c-BN (110) surface, t$_{film}$ = 7.7 Å | DFT (PBEsol) (remark: doubtful: it includes the strain energy of another functional's geometry) | surface formation energy 3.13 J m⁻²
wurtzite CuCl in P63mc, (10-10) surface, 6.6 Å film | DFT (r2SCAN) (remark: doubtful: the cells may differ in a second way, such as a distortion that only some of them made, so their differences needn't come from the stated change) | surface formation energy 0.09 J m⁻²